{"formula": "Te-doped Ag Σ5 (310)[001] symmetric tilt grain boundary (fcc)", "case": "1 solute atom per 1.07 nm²", "xc": "PBEsol", "remark": "the same calculation in r2SCAN missed its lab check", "segregation energy from a substitutional site in bulk Ag (negative if bound) (most stable site) [eV]": -0.69}